First-principles data

Task: estimate the r2SCAN with a full core hole result for an O atom (of a hydroxyl; neighbours In at 2.19 Å (which has 5 O), In at 2.31 Å (6 O), In at 2.47 Å (5 O); H at 0.974 Å; 0.97 Å from the defect) at interstitial H (charge +1; as a hydroxyl; nearest metals In at 2.6 Å, In at 2.7 Å, In at 3.1 Å, In at 3.3 Å and In at 3.4 Å) in amorphous form of In$_{2}$O$_{3}$ (broadening width 1 eV, energies corrected to reproduce the experimental peak in ZnO) (remark: such values missed their lab check; a learned potential made the glass; includes a lasting rearrangement of the glass).
Answer: O K-edge XANES onset energy at σ = 0.25 Mb 533.09 eV, O K-edge XAS centroid (528–548 eV) 539.17 eV, O K-edge XAS peak position (1st of 2 peaks) 535.1 eV and position of the 2nd of 2 oxygen K-edge absorption peaks 538.3 eV

Q: What does ωB97M-V//ωB97X-D3(BJ) give for the gas-phase dissociation MnCp(CO)(PF3)⁺ → Mn(CO)(PF3) + Cp⁺ (remark: not checked against measurements; a ground state's spin is unsure)?
A: The dissociation energy at 0 K is 5.69 eV.

Q: What does transition-state theory with Eckart tunneling on PW6B95-D3(BJ)//ωB97X-D3(BJ) give for the gas-phase protonolysis Hf(N(CH$_{3}$)$_{2}$)4 + CH$_{3}$OH → Hf(N(CH$_{3}$)$_{2}$)3(CH$_{3}$O) + HN(CH$_{3}$)$_{2}$ (remark: the same calculation in ωB97M-V missed its lab check on rates; overstated, as the saddle lies below the reactants)?
A: The log10(k$_{∞}$/cm³ molecule⁻¹ s⁻¹) at 100 °C is -10.6, the log10(k$_{∞}$/cm³ molecule⁻¹ s⁻¹) at 200 °C is -11.5, the log10(k$_{∞}$/cm³ molecule⁻¹ s⁻¹) at 300 °C is -12.0 and the log10(k$_{∞}$/cm³ molecule⁻¹ s⁻¹) at 400 °C is -12.4.

Q: What does HSE06-D3(BJ)//r2SCAN+rVV10 give for the reaction YCl* + F* + SiCl4(g) → YCl2* + SiFCl3(g) at the added Y atom (originally bonded to 6 F) on YF$_{3}$(010) plus one YF$_{3}$ unit (1.66 nm² supercell) (remark: not checked against measurements)?
A: The reaction energy of the ligand uptake step is -0.23 eV.

Task: estimate the PBEsol ΔSCF on HSE06 geometries result for a Si atom (bonded to 1 O at 1.62 Å and 3 Si at 2.33 to 2.35 Å; bonded to the added O; 2.8 Å into the Si from the Si/SiO2 interface at the channel's upper face) at interstitial O (charge 0; 3.5 Å into the Si from the Si/SiO2 interface at the channel's upper face) in a stack of HfO$_{2}$/SiO$_{2}$ (IL)/Si(001) (remark: atoms' shifts narrowly missed their lab check; one small model of the interface; the frozen core made Si's shifts 12% too large in test molecules).
Answer: Si 2p core-level shift relative to the mean binding energy inside defect-free Si 0.71 eV, initial-state Si 2p CLS vs. the mean line of the defect-free Si interior 0.36 eV and Si 2p XPS shift, screening part (ref. average peak position inside defect-free silicon) 0.35 eV

Task: estimate the LDA result for polar orthorhombic (Pca21) Hf0.5Zr0.5O2 (clamped to the polar phase's (101) plane at +2% biaxial strain, in its own lowest orientation, one quasi-random Hf16Zr16O64 cell) (remark: not checked against measurements).
Answer: minimum pseudocubic lattice parameter 5.024 Å, intermediate pseudocubic lattice parameter 5.097 Å and longest edge of the pseudocubic cell 5.203 Å

Q: What does r2SCAN on r2SCAN+rVV10 geometries give for a surface O atom (bonded to Hf, and to Si of the adsorbate; accepting an H bond from O; 0.3 Å below the adsorbate-free surface's top heavy atom) beside the adsorbed product of the step O-H* + SiH3(NiPr2) → O-SiH3* + HNiPr2 on hydroxylated m-HfO$_{2}$(-111) surface with terminal OH, bridging OH and H$_{2}$O coverages of 2.3, 2.3 and 2.3 nm⁻² (0.76 nm⁻² coverage) (remark: the product may have lower forms)?
A: The ground-state QTAIM charge of O is -1.51 e and the net Bader charge of the core-ionized oxygen atom, core-hole charge included is -0.88 e.

Q: What does r2SCAN with a full core hole give for an O atom (neighbours Zn at 1.83 Å (which has 3 O), Zn at 1.97 Å (5 O), In at 2.04 Å (4 O); 2.59 Å from the defect) at an O vacancy (charge +2; the missing O was bonded to 1 In and 3 Zn; nearest metals Zn at 1.9 Å, Zn at 2.3 Å, Zn at 2.4 Å, In at 2.5 Å and In at 3.3 Å) in non-crystalline In-Zn oxide of metal composition In:Zn = 2:1 (broadening width 1 eV, energies corrected to reproduce the experimental peak in ZnO) (remark: such values missed their lab check; a learned potential made the glass)?
A: The O K-edge XANES onset energy at σ = 0.25 Mb is 531.43 eV, the O K-edge XAS centroid (528–548 eV) is 538.35 eV, the O K-edge XAS peak position (1st of 4 peaks) is 533.0 eV, the position of the 2nd of 4 oxygen K-edge absorption peaks is 536.2 eV, the O K-edge photoabsorption peak location (no. 3 of 4) is 541.5 eV and the O K-edge NEXAFS peak position (4th of 4) is 545.2 eV.

Q: What does HSE06-D3(BJ) on r2SCAN+rVV10 geometries give for one CO$_{2}$ molecule on freestanding h-BN monolayer with a 13-atom hole formed by removing the three rings about one B, its 9 dangling-bond rim atoms each capped by one H (remark: r2SCAN+rVV10 missed its lab check on the few such cases measured; partly strain, at r2SCAN+rVV10's lattice constant; only a gas that has settled in a well meets a barrier)?
A: The energy of the penetration transition state with respect to the free gas is -0.104 eV.

Task: estimate the RPBE//rev-vdW-DF2 result for the reaction CH3CH2I* → C2H5* + I* on Mo(110) precovered with 5.3 I per nm² (1.12 nm² cell) (remark: not checked against measurements; the layer rearranges into a higher form than its reference, and a lower one may exist).
Answer: surface reaction energy ΔE, each adsorbate in its own cell -0.28 eV

Q: What does RPBE on r2SCAN geometries give for Si dopant at an N lattice site, cation-plane coherent TB on (111), in hafnium nitride HfN [#225] (remark: not checked against measurements; the reference site may not be converged)?
A: The segregation energy at the site closest to the fault plane (negative = bound) is -0.375 eV.

Q: What does r2SCAN+rVV10 give for a short-circuited metal-insulator-metal stack (metal: Mo(110), insulator: wurtzite Al$_{0.67}$Sc$_{0.33}$N(0001)) (8 cation planes thick, ordered alloy with zigzag chains of the rarer cation, bcc Mo strained to fit the film, single domain, with In in place of all the outermost cations at its top interface, polarized toward the top interface, at the interface that the polarization points toward) (remark: not checked against measurements; an interface reacted; the film reconstructed here)?
A: The film–electrode spacing, measured from the outermost cations to the first electrode plane is 2.84 Å, the buckling of the interfacial electrode plane is 0.35 Å, the area-normalized Bader charge of the adjacent half-electrode is 3.16 e/nm², the average Bader charge of the film's outermost N atoms is -1.56 e and the maximum protrusion of film nitrogen beyond the film's outermost cations is 1.67 Å.

Q: What does r2SCAN give for Re on Zr's site in amorphous Ni50Zr50 (mean over sites) (remark: this method missed its lab check; a learned potential made the glass; some hops differ from the host atom's; only 1 site gave a value; sites were chosen for an easy hop of the host's atom)?
A: The vacancy-hop activation energy relative to Zr self-diffusion (migration barrier difference minus binding energy) is 1.02 eV.

Task: estimate the HSE06 result for the C-Fe pair ($\mathrm{C_{O}}$–$\mathrm{Fe_{Ga}}$) in β-Ga$_{2}$O$_{3}$ [#12] (lowest-energy structure taken separately for each charge) (remark: the pair may not be bound; not checked against measurements).
Answer: V$_{rel}$ (q = 0) 6.9 Å3

Q: What does LAK on r2SCAN geometries give for an In atom (bonded to 6 O; 2.79 Å from the defect) at interstitial H (charge -1; as a hydroxyl; nearest metals Ga at 2.3 Å, In at 2.6 Å, In at 2.8 Å, In at 2.8 Å and Ga at 3.0 Å) in amorphous In-Ga-Zn oxide (In:Ga:Zn = 3:1:2) (remark: such values missed their lab check, which had only other elements; a learned potential made the glass; it may ionize in a larger cell; metals trap two of the electrons, and in HSE06 such forms are almost never as stable as charge +1)?
A: The C_Q(¹¹⁵In) is -97 MHz.

Task: estimate the r2SCAN-D4/SMD//B3LYP-D4 result for the aqueous cleavage of the Sn-O bond of Sn(OH)3-OSn(OH)3 (a cluster model of SnO2) by HF (6 further explicit waters, etchant at 1 mol/L, a path on which the metal first binds the new group) (remark: this method missed its lab check; the vibrations don't confirm a saddle; includes the metal's uptake of water; the metal may hold too few waters; forms with a further bridge, which can be much lower, were left out).
Answer: free energy at 25 °C of the third activated complex (cleavage of the Sn-O bond) with the separated reactants taken as zero -100.9 kJ/mol

Task: estimate the r2SCAN+rVV10 result for a free-standing (0001) film of 6 cation layers cut from wurtzite (P63mc) GaN (2×2 cell, with 2 × (NH2⁻ added on the positive face and H⁺ added on the negative face) per 35 Å² cell) (remark: not checked against measurements).
Answer: polar displacement in the middle of the film as a fraction of the bulk value, along the bulk displacement direction 86 %, magnitude of the in-plane cation–anion polar displacement at the film center 0.000 Å and out-of-plane cation displacement relative to the anions at the slab centre (towards the positive face) 0.550 Å

Q: What does HSE06 ΔSCF on r2SCAN+rVV10 geometries give for a surface Y atom (bonded to 5 O, and to Cl of the adsorbate; 1.5 Å below the adsorbate-free surface's top heavy atom) beside reacted SiMe3Cl (split into C3H9Si (on O) and Cl (on Y)) on bixbyite Y$_{2}$O$_{3}$(111) fluorinated to 3.1 bridge-bonded F atoms nm⁻² (0.52 nm⁻² coverage) (remark: its lab check passed, but had no case like this; other products may be lower; less sure for a transition metal in a compound)?
A: The ΔE$_{B}$(Y 3d5/2) relative to the substrate line is 0.19 eV.

Task: estimate the r2SCAN+rVV10//rev-vdW-DF2 result for the reaction Ir(C2H4)2(Cp)* → Ir(C2H4)2* + (Cp)* on Ir(111) precovered with 7.4 O per nm² (1.61 nm² cell) (remark: the same calculation in rev-vdW-DF2 missed its lab check on clean surfaces' barriers; the barrier may be far too high, as the path may not begin at the reactant's lowest pose; the clean surface's value is doubtful; DFT didn't follow the whole path).
Answer: transition-state energy relative to that on the clean surface, both referenced to the gas phase 0.76 eV

Task: estimate the harmonic transition-state theory on optB88-vdW//rev-vdW-DF2 result for the dissociation of adsorbed CH$_{3}$N(CH$_{3}$)CH$_{2}$CH(O)N(CH$_{3}$)CH$_{3}$ into adsorbed CH$_{3}$N(CH$_{3}$)CH(O)CHN(CH$_{3}$)CH$_{3}$ and H on Co(0001) (remark: the same calculation in rev-vdW-DF2 missed its lab check on barriers).
Answer: log10 of the rate constant of the forward reaction in s⁻¹ at 200 °C 0.7, log10 of the rate constant of the forward reaction in s⁻¹ at 300 °C 2.7, log10 of the rate constant of the forward reaction in s⁻¹ at 400 °C 4.1 and log₁₀(k_−1/s⁻¹), reverse step, per site with θ = 1 for each reacting adsorbate, T = 300 °C 5.3

Q: What does rev-vdW-DF2 give for the reaction HCOOH* → HCOO* + H* on Ru(10-15) precovered with 2.4 Me-amd per nm² (1.69 nm² cell, Me-amd: N,N'-dimethylacetamidinate) (remark: this method missed its lab check on clean surfaces' barriers)?
A: The activation barrier relative to the adsorbed reactant is 0.24 eV and the reverse E$_{a}$ relative to isolated adsorbed products is 1.43 eV.

Task: estimate the PBE0-D3(BJ)//ωB97X-D3(BJ) result for the reactant complex of the gas-phase oxidative addition Rh(MeCp) + CH3OH → RhH(CH3O)(MeCp) (spin multiplicity 3) (remark: not checked against measurements).
Answer: enthalpy minus the summed enthalpies of the isolated reactants, all at 298 K -62.0 kJ/mol

Q: What does LC-ωPBE-D3(BJ)/SMD//B3LYP-D4 give for the aqueous cleavage of the Si-As bond of SiF3-AsH2 (a cluster model of arsenic-doped silicon) by F⁻ (with 3 extra explicit water molecules and 1 M etchant, via an associative route) (remark: this method missed its lab check)?
A: The ΔG‡ at 25 °C (maximum rise in G from the reactants or any prior minimum) is 55.5 kJ/mol and the log10 of the pseudo-first-order Eyring rate constant per bond in s⁻¹ at 25 °C and 1 mol/L etchant is 3.1.

Task: estimate the r2SCAN result for an O atom (bonded to 1 In, 1 Ga and 2 Zn; to 1 In, 1 Ga and 1 Zn without the defect; 2.80 Å from the defect) at interstitial H (charge +1; as a hydroxyl; nearest metals Zn at 2.4 Å, Zn at 2.4 Å, Zn at 2.5 Å, In at 2.7 Å and Zn at 2.8 Å) in a-InGaZnO (In:Ga:Zn = 1:1:2) (remark: not checked against measurements; a learned potential made the glass; includes a lasting rearrangement of the glass; without the cell's charged background, about 0.2 eV higher per unit of positive charge; with the core hole its sign may differ).
Answer: initial-state contribution to the O 1s binding energy shift from the average over O atoms in the defect-free film 0.45 eV and O 1s BE shift (initial state only, same atom, defective minus pristine) 0.63 eV